Calculated properties

DFT-r2SCAN predicts that KRuO3 (R-3) has a net magnetic moment of 0.00 μB per atom.

DFT-r2SCAN gives La5Sc4Ga4 (I4/m) a net magnetic moment of 0.44 μB per atom.

DFT-r2SCAN gives Ag8MnSe6 (Pmn21) a net magnetic moment of 0.20 μB per atom.

DFT-r2SCAN predicts that VMnB2 (Pnma) has a net magnetic moment of 0.00 μB per atom.

r2SCAN+rVV10 gives Fr2Np2S5 (Cmce) a net magnetic moment of 0.67 μB per atom.

DFT-r2SCAN gives Np2O2BrCl (P4mm) a net magnetic moment of 1.33 μB per atom.

r2SCAN+U+rVV10 predicts that BaCu2MnCl8 (C2/m) has a net magnetic moment of 0.25 μB per atom.

DFT-r2SCAN gives W2MnB2 (P4/mbm) a net magnetic moment of 0.00 μB per atom.